First-principles data

scheelite-type BaMoO$_4$ (space group I4$_1$/a) (gap: HSE06) was studied in the Bethe-Salpeter equation (on r²SCAN's bands, from HSE06's gap), where its photon energy of the first bright exciton (counted from HSE06's gap) equals 3.77 eV. Within HSE06, Ge2TeS (space group P21/m) is found to have a calculated least direct gap of 1.15 eV, a calculated band gap with spin-orbit coupling of 0.79 eV, a density of 5.12 g/cm³ and an energy above competing phases of 109 meV/atom. A (151) slab of Nb$_3$Rh$_7$ (space group Cmmm) was studied in r2SCAN, where its work function equals 4.94 eV. Ca$_2$TmNbO$_6$ (space group Imm2) (gap: HSE06, wavelength: 193, thickness: 500) was studied in an independent-particle absorption spectrum (r²SCAN, shifted to HSE06's gap) (remark: 4f levels left out), where its calculated height of the onset of absorption above the band gap equals 0.53 eV, its refractive index at 193 nm equals 2.62 and its birefringence at 193 nm equals 0.445. stannite Cu$_2$ZnSiTe$_4$ (space group I-42m) (temperature: 300) was studied in r2SCAN, where its lattice thermal conductivity in its best direction at 300 K by the Boltzmann equation in r2SCAN equals 9.25 W/(m K), its mean lattice thermal conductivity with one isotope of each element at 300 K by the Boltzmann equation in r2SCAN equals 8.83 W/(m K), its share of the heat-carrying phonons' scattering that is by four-phonon collisions at 300 K by the Boltzmann equation in r2SCAN equals 15.3 %, its free path beyond which half of the heat is carried at 300 K by the Boltzmann equation in r2SCAN equals 142.9 nm, its lattice thermal conductivity along a at 300 K by the Boltzmann equation in r2SCAN equals 9.25 W/(m K) and its lattice thermal conductivity along b at 300 K by the Boltzmann equation in r2SCAN equals 9.25 W/(m K). Within r2SCAN, Cu$_5$GeP (space group P4/mmm) is found to have a density of 7.78 g/cm³, an energy above competing phases of 30 meV/atom, a cohesive energy of 3.84 eV/atom and a states at Fermi level of 0.26 per eV per atom. LiPd$_2$In$_4$ (space group P4/mmm) was studied in r2SCAN, where its volume equals 19.4 Å³ per atom. A (131) slab of CaPdGe$_2$ (space group Cmcm) was studied in r2SCAN, where its surface energy equals 0.76 J/m². Ba$_2$Te$_3$ (space group I4$_1$md) was studied in r2SCAN, where its energy of formation equals -1.64 eV per atom. ordered MgSe$_{0.2}$S$_{0.8}$ (space group I4/mmm) was studied in DD-r²SCANH with spin-orbit coupling, where its calculated band gap equals 4.29 eV. The (001) surface of Ba5Ag2Bi (space group I4/mcm) was studied in r2SCAN, where its work function equals 2.94 eV. naquite (FeSi) was studied in r2SCAN, where its density equals 6.35 g/cm³, its cohesive energy equals 4.94 eV/atom and its states at Fermi level equals 0.328 per eV per atom. Experimentally, it has a density of 6.1 g/cm³.